First-principles data

formula, space group, theory, electronic density of states at the Fermi level N(E_F) [per eV per atom]
LiUTiS4, Imma, DFT-r2SCAN, 0.47